compound	symmetry	theory	theoretical energy band gap [eV]	measured
CuBiS2	Pnma	GLLB-SC	1.39	band gap 1.65 eV
Cd$_{2}$HgTe$_{3}$	#119	HSE06@PBE	0.88	-